| crystal | symmetry | system | functional | volume [Å³/atom] |
|---|---|---|---|---|
| Pt2TiSiS6 | P2/m, monoclinic | - | r2SCAN+rVV10 | 22 |
| MnSb2Se5 | P21/m, monoclinic | - | r2SCAN+rVV10 | 26 |
| Th2OsTe (thorium osmium telluride) | P63/mmc, hexagonal | - | r2SCAN+rVV10 | 29 |
| TiTaF7 (titanium tantalum fluoride) | Imma, orthorhombic | - | r2SCAN+U+rVV10 | 16 |
| CoInSn2 intermetallic | P4/nmm, tetragonal | - | r²SCAN | 22 |
| NiGeO2 | P1, triclinic | - | r2SCAN+U | 13 |
| RhGa3P2 (rhodium gallium phosphide) | I-4m2, tetragonal | - | r2SCAN+rVV10 | 18 |
| In8C (indium carbide) | Pma2, orthorhombic | - | r²SCAN | 25 |
| La3AuO6 | P-1 | no spin | r²SCAN | 17 |
| Ti2TaVN6 (titanium tantalum vanadium nitride) | R3, rhombohedral | - | r²SCAN | 11 |
| SrAg2SnO4 | I4/mmm | - | r²SCAN | 14 |
| Sr3P2Se8 | P1, triclinic | - | r²SCAN | 30 |